Relaxed structures from a DFT study of an N vacancy near the interface of Si2N2O on Si(001)

They can include metastable forms and reference structures, such as a clean host or a free molecule. Learned potentials proposed many of the starting structures, and made any amorphous part.

A periodic cell (H8N49O25Si161, charge +2, net moment 1 μB), relaxed in r2SCAN:
243
Lattice="11.5491 0 0 0 11.5491 0 -0.0578 0.2343 28.0609" pbc="T T T"
O 7.365 7.476 0.125
N 11.324 0.222 0.166
N 3.496 3.33 0.355
Si 9.497 3.904 0.721
Si 6.543 11.473 0.671
Si 1.377 0.328 0.894
Si 5.097 3.69 0.921
Si 5.902 7.616 0.893
Si 1.363 7.77 0.915
Si 9.704 0.091 0.987
Si 10.475 7.805 0.998
Si 2.073 4.022 1.139
Si 5.813 1.801 2.109
Si 9.625 5.864 2.086
Si 5.962 9.64 2.111
Si 1.899 9.807 2.051
Si 5.596 5.693 2.204
Si 9.529 2.059 2.256
Si 9.758 9.67 2.261
Si 1.673 2.085 2.416
Si 1.926 5.98 2.368
Si 3.899 9.758 3.382
Si 3.807 1.911 3.486
Si 7.652 5.805 3.456
Si 7.625 1.984 3.591
Si 11.477 5.775 3.6
Si 7.787 9.617 3.575
Si 0.094 9.749 3.623
Si 11.362 2.039 3.746
Si 3.83 5.924 3.694
Si 3.832 0.044 4.892
Si 3.832 3.877 4.875
Si 7.672 3.931 4.906
Si 7.686 7.7 4.918
Si 11.535 7.764 4.923
Si 3.867 7.894 4.919
Si 7.699 11.579 4.918
Si 11.515 0.075 5.021
Si 11.479 3.949 5.054
Si 1.93 0.073 6.299
Si 5.759 0.063 6.26
Si 1.93 3.891 6.275
Si 5.744 3.934 6.253
Si 9.543 3.932 6.34
Si 1.927 7.786 6.273
Si 5.771 7.803 6.299
Si 9.606 7.751 6.299
Si 9.579 11.597 6.338
Si 5.761 2.009 7.616
Si 1.94 5.829 7.612
Si 5.736 5.842 7.637
Si 1.923 1.995 7.657
Si 9.583 1.995 7.671
Si 9.588 5.842 7.689
Si 1.903 9.699 7.656
Si 5.764 9.724 7.664
Si 9.579 9.677 7.685
Si -0.018 2.003 8.996
Si 3.849 2.025 8.997
Si 7.658 2.01 9.015
Si 0.012 5.801 8.978
Si 3.825 5.818 9.012
Si 7.651 5.833 9.025
Si -0.017 9.696 9.017
Si 3.833 9.719 9.018
Si 7.66 9.725 9.052
Si 0.008 7.726 10.311
Si 3.827 7.758 10.326
Si -0.017 0.097 10.36
Si 3.837 0.126 10.366
Si 7.662 0.12 10.405
Si -0.004 3.903 10.393
Si 3.818 3.907 10.415
Si 7.664 3.906 10.411
Si 7.647 7.768 10.352
Si 9.618 7.73 11.624
Si 9.616 0.111 11.725
Si 1.912 0.172 11.719
Si 5.723 7.727 11.703
Si 1.917 7.764 11.685
Si 5.73 0.133 11.771
Si 1.893 3.904 11.809
Si 5.736 3.885 11.789
Si 9.616 3.898 11.758
Si 1.9 9.748 12.941
Si 9.627 9.656 12.934
Si 9.578 5.866 13.047
Si 5.695 9.681 12.979
Si 5.751 5.82 13.108
Si 1.921 5.878 13.104
Si 9.659 1.99 13.172
Si 1.89 2.006 13.256
Si 5.723 2.016 13.251
Si 7.673 9.541 14.194
Si 3.764 9.712 14.327
Si -0.002 9.826 14.276
Si 11.494 5.996 14.383
Si 7.739 1.952 14.525
Si 3.85 5.811 14.498
Si 7.684 5.786 14.459
Si -0.03 2.044 14.689
Si 3.79 2.002 14.703
Si 7.67 11.373 15.57
Si 3.766 7.815 15.698
Si 7.595 7.753 15.729
Si -0.029 7.998 15.665
Si 0.004 4.195 15.84
Si 7.836 3.908 15.896
Si 3.791 11.459 15.898
Si 11.433 11.495 15.933
Si 3.812 4.02 16.08
Si 9.55 8.221 16.914
Si 5.85 10.714 16.861
Si 5.635 8.199 17.037
Si 1.852 7.869 17.076
Si 5.91 3.718 17.213
Si 9.362 11.12 17.167
Si 9.75 4.424 17.324
Si 1.8 4.649 17.321
Si 1.818 11.107 17.253
O 9.279 1.017 17.989
N 1.693 6.309 18.034
N 1.914 9.444 17.981
N 9.092 9.591 18.064
N 6.11 2.242 18.239
H 10.088 3.352 18.285
O 5.279 7.302 18.417
O 1.476 3.519 18.491
Si 9.772 6.583 18.472
N 1.907 0.659 18.607
N 6.311 4.738 18.629
Si 6.183 0.55 18.667
N 8.256 7.141 19.115
Si 1.711 2.216 19.411
Si 5.458 6.006 19.395
Si 8.855 1.475 19.474
Si 6.653 3.3 19.498
Si 8.293 8.841 19.48
N 4.869 11.282 19.534
Si 3.314 0.371 19.676
Si 1.118 6.545 19.682
N 11.032 7.066 19.655
Si 1.685 9.458 19.683
N 7.496 0.492 19.858
N 3.366 2.069 19.931
H 7.935 6.661 19.95
O 6.785 9.376 19.926
N 8.248 3.033 19.969
N 4.092 5.137 19.986
O 0.112 9.659 20.048
N 2.163 7.91 20.35
O 10.122 1.165 20.434
Si 4.118 3.409 20.65
N 2.579 10.622 20.592
Si 10.847 8.42 20.732
Si 5.518 10.119 20.67
O 5.712 3.133 20.83
N 1.331 5.318 20.802
O 6.149 6.598 20.818
N 0.808 2.481 20.937
N 9.215 8.788 20.956
Si 2.993 5.447 21.24
Si 7.497 0.353 21.576
Si 10.847 2.052 21.588
Si 8.441 3.272 21.686
O 10.053 3.483 21.799
Si 1.333 3.889 21.796
Si 3.062 8.078 21.837
N 3.056 3.861 21.871
N 6.012 11.15 21.967
H 7.704 4.45 22.129
Si 5.863 7.424 22.187
O -0.001 8.227 22.192
Si 2.47 10.782 22.266
N 8.689 10.975 22.336
N 8.041 1.773 22.485
N 3.062 6.548 22.538
Si 8.659 9.297 22.491
O 3.618 0.238 22.689
N 7.093 8.496 22.768
O 1.095 11.353 22.846
N 2.76 9.268 22.987
Si 5.134 0.346 23.216
N 10.762 1.38 23.198
Si 9.132 0.707 23.411
N 5.178 2.052 23.385
N 0.802 4.254 23.443
H 6.056 2.543 23.485
N 5.373 6.347 23.508
H 6.77 8.788 23.693
Si 11.107 8.094 23.751
Si 0.814 1.035 23.882
O 7.945 6.089 23.88
N 10.545 6.515 23.944
N 9.708 9.115 23.917
N 2.189 2.096 23.954
Si 3.766 5.932 24.039
Si 3.866 2.583 24.308
Si 11.321 5.109 24.431
N 3.478 4.285 24.452
Si 1.871 3.64 24.67
Si 6.539 5.95 24.652
Si 2.277 9.361 24.651
Si 9.218 5.958 24.831
N 0.923 8.248 24.816
N 5.4 11.352 24.8
H 1.92 10.723 24.919
N 8.51 11.561 24.903
N 9.872 4.363 25.016
H 5.243 10.398 25.098
O 6.566 4.443 25.228
Si 9.185 10.029 25.29
O 0.565 0.655 25.441
N 3.206 6.773 25.426
O 6.428 7.093 25.808
O 3.515 9.272 25.755
N 0.662 5.552 25.883
Si 1.507 7.001 25.881
N 4.117 2.054 25.972
Si 5.411 0.955 26.076
N 6.854 1.938 26.149
O 8.048 9.186 26.105
N 9.797 1.733 26.308
N 1.613 3.23 26.336
O 8.92 6.691 26.252
O 10.393 10.476 26.291
Si 8.257 0.977 26.37
Si 9.762 3.431 26.443
Si 10.973 0.462 26.541
Si 6.875 3.602 26.611
Si 7.699 7.701 26.627
Si 3.562 7.922 26.679
Si 2.931 2.426 27.147
Si 0.792 4.426 27.259
N 8.369 3.869 27.369
N 1.984 7.689 27.394
O 5.45 11.628 27.456
O 5.775 4.225 27.576
H 10.017 8.187 27.647
N 10.785 3.98 27.695
O 2.401 1.006 27.791
O 4.716 7.982 27.768
N 8.145 0.283 28.007

A periodic cell (H8N49O25Si161, net moment 1 μB), relaxed in r2SCAN:
243
Lattice="11.5491 0 0 0 11.5491 0 -0.0578 0.2343 28.0609" pbc="T T T"
O 7.343 7.477 0.065
N 11.325 0.241 0.161
N 3.492 3.327 0.346
Si 9.472 3.914 0.724
Si 6.547 11.494 0.7
Si 1.38 0.33 0.9
Si 5.093 3.693 0.923
Si 5.9 7.627 0.88
Si 1.341 7.774 0.948
Si 9.698 0.102 0.983
Si 10.463 7.802 0.998
Si 2.071 4.014 1.145
Si 5.817 1.815 2.115
Si 9.618 5.865 2.084
Si 5.965 9.644 2.103
Si 1.893 9.812 2.053
Si 9.518 2.064 2.248
Si 5.592 5.701 2.187
Si 9.748 9.676 2.249
Si 1.672 2.08 2.417
Si 1.915 5.973 2.372
Si 7.643 5.811 3.448
Si 3.901 9.754 3.379
Si 3.808 1.92 3.49
Si 7.625 1.992 3.598
Si 11.467 5.772 3.603
Si 7.786 9.619 3.575
Si 0.083 9.746 3.621
Si 11.354 2.038 3.737
Si 3.828 5.926 3.689
Si 3.83 0.043 4.887
Si 3.832 3.881 4.876
Si 7.672 3.939 4.904
Si 7.682 7.702 4.918
Si 11.53 7.762 4.924
Si 3.868 7.894 4.918
Si 7.696 11.582 4.916
Si 11.507 0.075 5.016
Si 11.473 3.941 5.05
Si 1.925 0.07 6.296
Si 5.756 0.059 6.261
Si 1.925 3.894 6.274
Si 5.743 3.935 6.256
Si 9.542 3.933 6.342
Si 9.603 7.747 6.302
Si 1.925 7.782 6.274
Si 5.769 7.799 6.304
Si 9.576 11.595 6.339
Si 5.761 2.005 7.612
Si 1.937 5.826 7.614
Si 5.738 5.84 7.64
Si 1.922 1.994 7.653
Si 9.582 1.993 7.669
Si 9.588 5.838 7.691
Si 1.901 9.697 7.653
Si 5.761 9.719 7.664
Si 9.576 9.673 7.682
Si -0.018 1.999 9
Si 3.848 2.019 8.996
Si 7.659 2.002 9.017
Si 0.01 5.8 8.987
Si 3.823 5.812 9.016
Si 7.652 5.827 9.03
Si -0.019 9.689 9.019
Si 3.83 9.71 9.02
Si 7.66 9.715 9.052
Si 0.007 7.723 10.326
Si 3.828 7.75 10.333
Si -0.016 0.091 10.366
Si 3.837 0.119 10.366
Si 7.663 0.111 10.407
Si -0.002 3.898 10.403
Si 3.822 3.898 10.421
Si 7.667 3.897 10.418
Si 7.649 7.759 10.361
Si 9.618 7.724 11.641
Si 9.615 0.101 11.728
Si 1.914 0.162 11.722
Si 5.724 7.718 11.706
Si 1.92 7.756 11.694
Si 5.731 0.123 11.766
Si 1.899 3.893 11.813
Si 5.74 3.873 11.794
Si 9.616 3.885 11.767
Si 1.904 9.741 12.953
Si 5.698 9.672 12.98
Si 9.628 9.651 12.951
Si 5.758 5.809 13.114
Si 1.93 5.865 13.11
Si 9.581 5.853 13.061
Si 9.66 1.974 13.183
Si 1.895 1.992 13.262
Si 5.729 1.998 13.254
Si 7.667 9.541 14.203
Si 3.775 9.701 14.332
Si 0.003 9.812 14.289
Si 11.504 5.972 14.389
Si 7.737 1.93 14.539
Si 3.86 5.8 14.505
Si 7.686 5.777 14.478
Si -0.025 2.017 14.696
Si 3.798 1.98 14.708
Si 7.677 11.358 15.601
Si 3.787 7.807 15.705
Si 7.595 7.755 15.736
Si -0.019 7.974 15.668
Si 0.008 4.16 15.841
Si 7.817 3.885 15.908
Si 3.809 11.441 15.911
Si 11.459 11.474 15.959
Si 3.825 3.999 16.073
Si 9.561 8.208 16.908
Si 5.858 10.715 16.901
Si 1.866 7.846 17.061
Si 5.645 8.213 17.051
Si 5.898 3.7 17.24
Si 9.388 11.108 17.174
Si 9.74 4.386 17.307
Si 1.82 4.597 17.291
Si 1.855 11.085 17.269
O 9.289 1.015 17.987
N 1.705 6.267 18.003
N 1.927 9.408 18.01
N 9.152 9.572 18.092
N 6.091 2.23 18.291
H 10.091 3.344 18.298
Si 9.723 6.538 18.434
O 5.28 7.32 18.433
O 1.53 3.484 18.494
N 1.97 0.633 18.63
Si 6.177 0.523 18.729
N 6.289 4.74 18.655
N 8.253 7.134 19.134
Si 1.763 2.186 19.424
Si 5.466 6.037 19.424
Si 8.861 1.49 19.463
Si 6.647 3.306 19.523
Si 8.354 8.828 19.499
Si 1.084 6.469 19.608
N 11.004 6.999 19.614
N 4.912 11.223 19.633
Si 3.364 0.331 19.721
Si 1.708 9.429 19.701
N 7.52 0.51 19.874
N 3.403 2.044 19.992
N 8.254 3.047 19.968
N 4.1 5.178 20.038
H 7.936 6.661 19.975
O 6.915 9.422 19.988
O 0.132 9.637 20.132
O 10.138 1.181 20.415
N 2.006 7.836 20.379
N 2.591 10.589 20.617
Si 4.126 3.426 20.682
Si 10.885 8.336 20.678
N 1.306 5.286 20.776
O 6.147 6.66 20.829
Si 5.569 9.998 20.797
N 0.836 2.462 20.938
O 5.724 3.17 20.874
N 9.295 8.713 21.006
Si 2.967 5.484 21.261
Si 7.527 0.358 21.581
Si 10.867 2.053 21.571
Si 8.467 3.278 21.679
O 10.083 3.492 21.776
Si 1.337 3.874 21.796
N 3.052 3.887 21.883
N 6.074 11.158 22.017
H 7.738 4.456 22.128
Si 5.845 7.635 22.113
Si 1.982 7.866 22.108
O 0.188 8.04 22.231
Si 2.476 10.71 22.284
N 8.759 10.986 22.305
N 8.073 1.783 22.487
Si 8.708 9.313 22.49
N 2.793 6.501 22.639
N 7.196 8.498 22.822
O 1.126 11.39 22.824
O 3.66 11.568 22.875
N 2.544 9.176 23.005
N 10.785 1.397 23.185
Si 5.189 0.297 23.274
Si 9.167 0.72 23.398
N 5.161 2.011 23.378
H 6.027 2.531 23.36
N 0.787 4.238 23.449
N 5.275 6.464 23.435
O 7.889 6.048 23.817
Si 11.075 8.033 23.846
H 6.888 8.763 23.758
Si 0.835 1.055 23.867
N 2.213 2.102 23.938
N 10.491 6.472 23.915
N 9.79 9.147 23.895
Si 3.705 5.971 24.038
Si 3.881 2.591 24.31
N 3.488 4.296 24.45
Si 11.292 5.077 24.44
Si 6.458 6.005 24.565
Si 1.883 3.641 24.663
Si 2.189 9.356 24.696
Si 9.146 5.9 24.786
N 0.883 8.18 24.869
N 5.488 11.345 24.867
N 8.54 11.568 24.883
N 9.835 4.331 24.993
H 1.748 10.682 24.998
O 6.493 4.512 25.212
H 5.285 10.404 25.176
Si 9.231 10.054 25.281
O 0.565 0.707 25.43
N 3.183 6.758 25.473
O 6.409 7.17 25.713
O 3.466 9.278 25.742
N 0.616 5.532 25.895
Si 1.498 6.952 25.943
N 4.118 2.056 25.969
Si 5.427 0.98 26.101
N 6.861 1.973 26.123
O 8.101 9.18 26.062
O 8.875 6.664 26.193
N 9.79 1.739 26.301
N 1.615 3.23 26.326
O 10.438 10.491 26.274
Si 8.251 0.988 26.36
Si 9.735 3.43 26.445
Si 10.985 0.492 26.542
Si 6.851 3.645 26.58
Si 7.683 7.707 26.574
Si 3.537 7.938 26.691
Si 2.931 2.426 27.148
N 8.346 3.898 27.347
Si 0.775 4.396 27.27
N 1.968 7.693 27.421
O 5.439 11.682 27.492
O 5.754 4.234 27.565
H 10.012 8.161 27.638
N 10.762 3.97 27.689
O 4.712 8.022 27.748
O 2.392 1.004 27.776
N 8.14 0.29 27.986

A periodic cell (H8N49O25Si161, charge +1), relaxed in HSE06:
243
Lattice="11.5491 0 0 0 11.5491 0 -0.0578 0.2343 28.0609" pbc="T T T"
O 7.342 7.435 0.106
N 11.301 0.126 0.162
N 3.496 3.264 0.342
Si 6.545 11.406 0.671
Si 9.518 3.834 0.774
Si 1.336 0.27 0.92
Si 5.094 3.635 0.917
Si 5.885 7.599 0.877
Si 1.369 7.773 0.889
Si 9.693 0.033 0.998
Si 10.476 7.774 0.998
Si 2.092 3.969 1.16
Si 5.814 1.753 2.096
Si 9.628 5.833 2.084
Si 5.963 9.604 2.123
Si 1.885 9.779 2.072
Si 5.576 5.667 2.173
Si 9.534 1.997 2.279
Si 1.935 5.966 2.332
Si 9.755 9.63 2.279
Si 1.657 2.041 2.422
Si 7.641 5.797 3.437
Si 3.896 9.744 3.389
Si 3.805 1.892 3.476
Si 7.616 1.962 3.592
Si 11.486 5.771 3.585
Si 7.785 9.594 3.592
Si 0.086 9.731 3.641
Si 3.824 5.919 3.678
Si 11.36 2.028 3.768
Si 3.827 3.871 4.851
Si 7.666 3.925 4.885
Si 7.678 7.681 4.92
Si 11.535 7.75 4.923
Si 3.866 7.885 4.912
Si 3.829 11.586 4.89
Si 7.694 11.567 4.918
Si 11.513 0.065 5.029
Si 11.48 3.951 5.046
Si 5.736 3.945 6.235
Si 1.93 0.077 6.299
Si 5.755 0.066 6.259
Si 9.574 0.054 6.339
Si 1.932 3.901 6.264
Si 9.538 3.948 6.326
Si 9.602 7.749 6.297
Si 1.927 7.788 6.27
Si 5.764 7.806 6.299
Si 1.923 2.01 7.646
Si 5.757 2.025 7.599
Si 1.943 5.836 7.606
Si 5.728 5.85 7.628
Si 9.579 2.014 7.658
Si 9.582 5.85 7.687
Si 1.903 9.706 7.65
Si 5.759 9.732 7.66
Si 9.574 9.683 7.68
Si -0.019 2.03 8.984
Si 7.652 2.042 9.002
Si 3.847 2.053 8.986
Si 0.012 5.825 8.97
Si 3.822 5.844 9.01
Si 7.642 5.865 9.017
Si -0.017 9.714 9.007
Si 3.829 9.74 9.015
Si 7.655 9.748 9.047
Si -0.013 0.123 10.344
Si 0.008 7.751 10.307
Si 3.825 7.787 10.325
Si 3.838 0.159 10.354
Si 7.658 0.156 10.39
Si -0.004 3.932 10.384
Si 3.813 3.937 10.409
Si 7.652 3.943 10.399
Si 7.639 7.797 10.351
Si 9.616 7.775 11.614
Si 1.915 0.212 11.707
Si 9.617 0.153 11.699
Si 9.607 3.947 11.734
Si 1.916 7.803 11.684
Si 5.717 7.779 11.704
Si 5.728 0.18 11.759
Si 1.891 3.948 11.805
Si 5.728 3.937 11.781
Si 9.628 9.707 12.919
Si 1.908 9.794 12.937
Si 9.576 5.912 13.033
Si 5.699 9.737 12.98
Si 9.66 2.04 13.134
Si 1.917 5.925 13.108
Si 5.731 5.876 13.107
Si 1.89 2.05 13.245
Si 5.722 2.069 13.236
Si 7.679 9.602 14.187
Si 3.772 9.781 14.328
Si -0.004 9.911 14.252
Si 7.675 5.836 14.43
Si 11.486 6.064 14.375
Si 7.747 1.99 14.486
Si 3.838 5.88 14.514
Si 3.794 2.072 14.687
Si 11.504 2.13 14.653
Si 11.507 8.086 15.635
Si 7.664 11.43 15.576
Si 7.601 7.802 15.702
Si 3.762 7.9 15.72
Si 7.852 3.945 15.838
Si 0.018 4.271 15.841
Si 3.794 11.541 15.887
Si 11.396 11.602 15.891
Si 3.818 4.081 16.089
Si 9.542 8.292 16.892
Si 5.842 10.74 16.853
Si 5.661 8.224 17.032
Si 1.821 8.03 17.055
Si 5.949 3.703 17.165
Si 9.35 11.173 17.171
Si 1.784 11.317 17.195
Si 9.74 4.489 17.286
Si 1.81 4.792 17.326
N 1.778 9.662 17.904
N 1.698 6.455 18.013
N 9.055 9.638 18.047
O 9.34 1.031 18.055
N 6.138 2.243 18.211
H 10.02 3.418 18.263
Si 9.791 6.65 18.431
O 5.376 7.291 18.411
N 1.902 0.903 18.548
N 6.434 4.71 18.544
O 1.471 3.751 18.573
Si 6.178 0.563 18.662
N 8.254 7.181 19.043
Si 5.59 5.952 19.32
Si 8.202 8.874 19.435
Si 8.89 1.479 19.533
Si 1.689 2.421 19.452
Si 6.691 3.293 19.462
N 4.801 11.41 19.498
Si 3.263 0.535 19.644
N 11.041 7.12 19.639
Si 1.507 9.68 19.592
Si 1.183 6.765 19.669
N 4.157 5.118 19.799
N 7.51 0.485 19.854
H 7.938 6.693 19.874
O 6.682 9.399 19.85
N 3.304 2.208 20.041
N 8.261 3.026 20.004
O 11.493 9.766 20.029
N 2.142 8.187 20.159
O 10.196 1.293 20.488
N 2.409 10.838 20.525
Si 4.16 3.533 20.642
Si 5.332 10.104 20.569
Si 10.756 8.467 20.699
O 5.733 3.165 20.79
O 6.353 6.323 20.796
N 1.558 5.698 20.949
N 9.104 8.751 20.935
N 0.812 2.792 21.007
Si 3.279 5.736 21.117
Si 3.425 8.601 21.279
Si 7.429 0.281 21.555
Si 10.865 2.222 21.656
Si 8.365 3.224 21.729
Si 1.491 4.183 21.838
N 4.08 7.109 21.767
O 9.95 3.551 21.933
N 3.231 4.188 21.93
N 5.927 11.101 21.897
O 11.474 8.246 22.142
H 7.56 4.337 22.203
Si 5.779 6.997 22.174
Si 2.396 10.852 22.213
N 8.57 10.872 22.367
N 8.005 1.69 22.47
Si 8.496 9.174 22.474
O 3.555 0.272 22.708
N 6.85 8.325 22.667
N 2.811 9.296 22.753
O 1.012 11.314 22.849
Si 5.105 0.282 23.171
N 10.72 1.395 23.209
Si 9.09 0.64 23.38
N 5.14 1.984 23.392
N 0.922 4.372 23.512
H 6.446 8.716 23.518
H 5.998 2.484 23.576
N 5.387 5.974 23.592
Si 11.088 8.056 23.695
Si 0.729 0.974 23.89
N 2.111 2.038 23.944
O 7.989 6.019 23.872
N 9.616 9.005 23.89
N 10.57 6.479 23.976
Si 3.801 2.358 24.341
Si 3.965 5.604 24.429
Si 2.361 9.26 24.408
Si 11.375 5.12 24.52
N 3.497 4.057 24.611
Si 1.848 3.538 24.712
Si 6.636 5.792 24.695
N 1.008 8.149 24.669
Si 9.251 5.906 24.848
H 1.982 10.595 24.8
N 5.406 11.28 24.756
N 8.509 11.512 24.901
H 5.263 10.318 25.029
N 9.937 4.333 25.078
O 6.724 4.308 25.279
Si 9.139 9.956 25.256
O 0.549 0.536 25.438
N 3.225 6.626 25.503
O 3.617 9.104 25.498
O 6.431 6.966 25.799
Si 1.506 7 25.88
N 4.057 1.865 25.994
N 0.649 5.572 25.997
Si 5.408 0.831 26.081
O 7.992 9.124 26.074
N 6.835 1.835 26.193
N 9.8 1.665 26.314
O 8.907 6.641 26.254
O 10.358 10.382 26.258
Si 8.263 0.901 26.383
N 1.57 3.171 26.365
Si 10.95 0.361 26.539
Si 9.789 3.361 26.487
Si 7.678 7.643 26.614
Si 3.583 7.938 26.631
Si 6.913 3.481 26.679
Si 2.901 2.343 27.173
Si 0.792 4.388 27.31
N 2 7.791 27.333
N 8.395 3.764 27.428
O 5.468 11.489 27.445
O 5.769 4.146 27.558
N 10.799 3.908 27.744
O 4.73 8.024 27.714
H 9.992 8.174 27.656
O 2.357 0.941 27.815
N 8.149 11.762 28.013

A periodic cell (H8N49O25Si161, charge +1), relaxed in HSE06:
243
Lattice="11.5491 0 0 0 11.5491 0 -0.0578 0.2343 28.0609" pbc="T T T"
O 7.33 7.493 0.051
N 11.328 0.243 0.156
N 3.499 3.328 0.362
Si 9.485 3.919 0.723
Si 6.553 11.514 0.692
Si 1.379 0.336 0.893
Si 5.096 3.698 0.935
Si 5.891 7.639 0.862
Si 1.34 7.773 0.944
Si 9.703 0.112 0.97
Si 10.458 7.807 1.014
Si 2.074 4.015 1.143
Si 5.824 1.822 2.13
Si 9.617 5.867 2.097
Si 5.968 9.655 2.096
Si 1.888 9.816 2.051
Si 9.523 2.067 2.248
Si 5.586 5.717 2.188
Si 9.751 9.691 2.25
Si 1.673 2.083 2.416
Si 1.915 5.974 2.373
Si 3.899 9.762 3.377
Si 3.809 1.918 3.491
Si 7.639 5.816 3.456
Si 7.633 1.999 3.607
Si 11.47 5.773 3.607
Si 7.785 9.625 3.574
Si 0.084 9.753 3.621
Si 11.357 2.046 3.742
Si 3.825 5.933 3.692
Si 3.828 0.046 4.888
Si 3.834 3.884 4.869
Si 7.673 3.944 4.909
Si 7.682 7.709 4.915
Si 11.529 7.767 4.917
Si 3.864 7.902 4.914
Si 7.698 11.585 4.916
Si 11.508 0.081 5.015
Si 11.475 3.946 5.055
Si 1.924 0.074 6.295
Si 5.756 0.063 6.258
Si 1.93 3.896 6.271
Si 5.742 3.938 6.254
Si 9.543 3.939 6.345
Si 1.921 7.789 6.271
Si 5.767 7.804 6.3
Si 9.603 7.751 6.299
Si 9.577 11.598 6.339
Si 5.76 2.01 7.612
Si 1.939 5.829 7.61
Si 5.735 5.844 7.639
Si 1.923 1.999 7.652
Si 9.58 1.997 7.669
Si 9.588 5.844 7.694
Si 1.896 9.701 7.654
Si 5.762 9.725 7.664
Si 9.577 9.677 7.685
Si -0.02 2.003 8.995
Si 3.846 2.023 8.994
Si 7.656 2.006 9.015
Si 0.013 5.801 8.982
Si 3.822 5.817 9.014
Si 7.65 5.833 9.03
Si 3.828 9.715 9.017
Si 11.529 9.692 9.02
Si 7.658 9.72 9.053
Si 0.007 7.723 10.32
Si 3.825 7.755 10.328
Si -0.019 0.096 10.361
Si 3.835 0.125 10.363
Si 7.661 0.117 10.405
Si -0.004 3.899 10.398
Si 3.82 3.904 10.417
Si 7.664 3.9 10.415
Si 7.647 7.765 10.358
Si 9.617 7.727 11.635
Si 9.614 0.105 11.726
Si 1.91 0.164 11.718
Si 5.721 7.726 11.702
Si 1.918 7.758 11.691
Si 5.727 0.127 11.766
Si 1.896 3.895 11.813
Si 5.737 3.878 11.793
Si 9.615 3.89 11.766
Si 1.902 9.742 12.948
Si 9.63 9.654 12.946
Si 5.695 9.678 12.978
Si 5.753 5.818 13.108
Si 1.925 5.87 13.109
Si 9.577 5.858 13.058
Si 9.657 1.976 13.181
Si 1.891 1.992 13.258
Si 5.725 2.003 13.252
Si 7.667 9.547 14.193
Si 3.771 9.703 14.326
Si 0.003 9.817 14.284
Si 11.498 5.979 14.385
Si 7.734 1.935 14.533
Si 3.857 5.803 14.496
Si 7.679 5.785 14.468
Si -0.028 2.018 14.689
Si 3.793 1.978 14.7
Si 7.673 11.357 15.595
Si 3.778 7.81 15.699
Si 7.592 7.765 15.725
Si -0.023 7.983 15.666
Si 0 4.168 15.836
Si 7.804 3.893 15.898
Si 3.805 11.436 15.906
Si 11.458 11.475 15.957
Si 3.821 3.999 16.063
Si 9.553 8.219 16.906
Si 5.855 10.714 16.899
Si 5.643 8.21 17.041
Si 1.86 7.847 17.064
Si 5.893 3.698 17.243
Si 9.384 11.111 17.172
Si 9.726 4.397 17.294
Si 1.814 4.596 17.291
Si 1.856 11.081 17.276
O 9.285 1.01 17.986
N 1.701 6.266 17.995
N 1.926 9.407 18.009
N 9.154 9.577 18.08
N 6.088 2.23 18.284
H 10.062 3.348 18.278
Si 9.72 6.548 18.428
O 5.285 7.308 18.41
O 1.533 3.471 18.477
N 1.981 0.63 18.63
Si 6.174 0.524 18.733
N 6.282 4.734 18.65
N 8.254 7.147 19.123
Si 1.768 2.185 19.425
Si 5.462 6.036 19.416
Si 8.858 1.49 19.461
Si 6.644 3.301 19.521
Si 8.361 8.837 19.494
Si 1.081 6.468 19.603
N 11.003 6.998 19.601
N 4.916 11.218 19.632
Si 3.369 0.329 19.723
Si 1.712 9.429 19.702
N 7.514 0.516 19.873
N 3.404 2.043 19.992
N 8.254 3.048 19.957
N 4.098 5.175 20.032
H 7.922 6.675 19.957
O 6.925 9.434 19.981
O 0.139 9.634 20.13
O 10.136 1.185 20.408
N 1.998 7.832 20.373
N 2.601 10.585 20.618
Si 4.126 3.43 20.676
Si 10.891 8.333 20.669
N 1.308 5.285 20.769
O 6.136 6.67 20.815
Si 5.583 10.002 20.802
N 0.836 2.465 20.93
O 5.721 3.171 20.868
N 9.304 8.723 20.993
Si 2.966 5.487 21.253
Si 7.528 0.364 21.58
Si 10.867 2.054 21.562
Si 8.473 3.276 21.668
O 10.086 3.491 21.762
Si 1.338 3.874 21.794
N 3.053 3.891 21.877
N 6.076 11.166 22.019
H 7.745 4.454 22.12
Si 5.85 7.646 22.099
Si 1.969 7.863 22.102
O 0.18 8.026 22.223
Si 2.479 10.71 22.286
N 8.758 10.991 22.303
N 8.08 1.785 22.478
Si 8.712 9.318 22.479
N 2.798 6.507 22.627
N 7.203 8.502 22.805
O 1.14 11.412 22.816
O 3.667 11.544 22.897
N 2.523 9.174 23
N 10.789 1.4 23.175
Si 5.192 0.299 23.282
H 6.019 2.535 23.337
Si 9.174 0.726 23.388
N 5.157 2.012 23.382
N 0.785 4.242 23.444
N 5.277 6.485 23.428
H 6.893 8.766 23.739
O 7.888 6.044 23.816
Si 11.067 8.03 23.838
Si 0.841 1.07 23.859
N 2.213 2.122 23.938
N 10.484 6.472 23.922
N 9.792 9.153 23.885
Si 3.707 5.985 24.027
Si 3.878 2.602 24.307
N 3.489 4.311 24.442
Si 11.288 5.077 24.436
Si 6.459 6.027 24.562
Si 1.886 3.662 24.663
Si 2.168 9.353 24.689
Si 9.14 5.902 24.79
N 0.874 8.17 24.861
N 5.5 11.359 24.876
N 8.554 11.585 24.881
N 9.835 4.338 25.002
H 1.701 10.671 24.986
O 6.494 4.549 25.241
H 5.264 10.429 25.194
Si 9.239 10.066 25.27
O 0.567 0.719 25.422
N 3.179 6.774 25.461
O 6.413 7.206 25.693
O 3.438 9.292 25.744
N 0.633 5.519 25.882
Si 1.497 6.95 25.93
N 4.123 2.075 25.967
Si 5.438 1.006 26.095
N 6.874 1.994 26.122
O 8.121 9.193 26.062
O 8.863 6.671 26.192
N 9.797 1.749 26.309
N 1.63 3.236 26.328
O 10.444 10.502 26.266
Si 8.259 1.001 26.356
Si 10.989 0.499 26.533
Si 9.743 3.438 26.451
Si 6.863 3.662 26.588
Si 7.683 7.726 26.562
Si 3.521 7.95 26.684
Si 2.94 2.434 27.15
Si 0.785 4.396 27.263
N 8.359 3.905 27.359
N 1.956 7.688 27.415
O 5.444 11.72 27.495
O 5.775 4.23 27.593
N 10.772 3.98 27.694
O 4.692 8.026 27.747
H 10.006 8.149 27.655
O 2.397 1.016 27.784
N 8.143 0.306 27.987
